Simulation summary

When silver aluminum telluride (AgAlTe₂) [R3̄m] is calculated with PET-OMat-S+D3(BJ) (machine-learned potential), the energy of formation is -0.14 eV per atom. We ran DFT (LDA) on ordered Ga₀.₈Al₀.₂As [I4̄] and found that its energy of formation is -0.35 eV per atom. We ran DFT-PBEsol on intermetallic Zr₃Ni₂Ga [P4/mmm] and found that its energy of formation is -0.44 eV per atom. When Pt₂Ti₂GeSi [P4̄m2] is calculated with DFT-PBEsol, the energy of formation is -0.94 eV per atom. We ran r2SCAN+D3(BJ)-ATM on intermetallic PdCuGa₂ [P4/mmm] and found that its energy of formation is -0.29 eV per atom. When scandium aluminum gallium nitride (Sc₂AlGaN₄) [C2/m] is calculated with vdW-DF3-opt2, the energy of formation is -1.42 eV per atom. When intermetallic Sc₂TiRuAl₂ [I4mm] is calculated with DFT-r2SCAN, the energy of formation is -0.56 eV per atom. When Pb₃GeSe₄ [P4/mmm] is calculated with DFT-r2SCAN, the energy of formation is -0.50 eV per atom. We ran AM05 on intermetallic Mg₃RhAg₂ [P4/mmm] and found that its energy of formation is -0.30 eV per atom. We ran PBEsol+D3(BJ) on Zn₄CdSe₂Te₃ [R3m] (remark: doubtful: it includes the strain energy of another functional's geometry) and found that its energy of formation is -0.37 eV per atom. We ran r2SCAN+D3(BJ) on Zn₃Hg₃Se₂S₂Te₂ [Cm] and found that its energy of formation is -0.46 eV per atom. We ran DFT-HSE06 on tin carbide (Sn₇C) [Pmm2] and found that its energy of formation is 0.41 eV per atom. When intermetallic Ti₃IrCo₂ [P4/mmm] is calculated with DFT-HSE06 (remark: doubtful), the energy of formation is -0.74 eV per atom. We ran DFT-PBEsol on Ga2PSb [C2/m] and found that its energy of formation is -0.04 eV per atom. We ran DFT (LDA) on Pd2AuSn [Fm-3m] (remark: doubtful: it includes the strain energy of another functional's geometry) and found that its energy of formation is -0.38 eV per atom. When magnesium gallium hafnium oxide (MgGa₂HfO₆) [R3] is calculated with r2SCAN+D3(BJ)-ATM (remark: doubtful: it includes the strain energy of another functional's geometry), the energy of formation is -2.75 eV per atom. We ran revTPSS on barium zirconium selenide (Ba₆ZrSe₈) [Fm3̄m] (remark: doubtful: it includes the strain energy of another functional's geometry) and found that its energy of formation is -2.02 eV per atom. When 2H-GaP is calculated with RPA@r2SCAN, the energy of formation is -0.52 eV per atom. Measurements on GaP (sphalerite, F-43m) find a formation enthalpy of -24.4 kcal/mol (298 K, dissociation pressure). We ran optB88-vdW on barium silver silicide (BaAgSi₃) [I4mm] and found that its energy of formation is -0.25 eV per atom. We ran PBEsol+D3(BJ) on Ga2AlP2Bi [Imm2] (remark: doubtful: it includes the strain energy of another functional's geometry) and found that its energy of formation is -0.15 eV per atom. We ran MS1 on Al₃In₄Sb₃As₄ [R3m] (remark: doubtful: it includes the strain energy of another functional's geometry) and found that its energy of formation is -0.26 eV per atom. When CsBrCl₂ [R3̄m] is calculated with vdW-DF2, the energy of formation is -1.37 eV per atom. We ran optPBE-vdW on Hf2N [I41/amd] and found that its energy of formation is -1.29 eV per atom. We ran DFT-PBEsol on intermetallic Nb₂PtAl₃ [P3m1] and found that its energy of formation is -0.25 eV per atom. When GeSb4Se7 [P-3m1] is calculated with TPSS (remark: doubtful: it includes the strain energy of another functional's geometry), the energy of formation is -0.28 eV per atom. We ran MS-B86bl on intermetallic NbMn₄Pb [F4̄3m] (remark: doubtful) and found that its energy of formation is 0.21 eV per atom. We ran MS-B86bl on CdK₂GeCl₆ [R3] and found that its energy of formation is -1.29 eV per atom. When gallium aluminum oxide (Ga₂Al₃O₈) [C2/m] is calculated with SevenNet-0 (machine-learned potential), the energy of formation is -2.41 eV per atom. When potassium indium phosphide (K₃InP₂) [Ibam] is calculated with DFT-r2SCAN, the energy of formation is -0.53 eV per atom. We ran SCAN on calcium palladium silicide (Ca₂Pd₃Si) [R3̄m] and found that its energy of formation is -0.86 eV per atom. When copper tantalum nitride (CuTaN₂) [I4₁/amd] is calculated with DFT-r2SCAN, the energy of formation is -0.63 eV per atom. We ran DFT (LDA) on In3BP4 [Amm2] (remark: doubtful: it includes the strain energy of another functional's geometry) and found that its energy of formation is 0.00 eV per atom.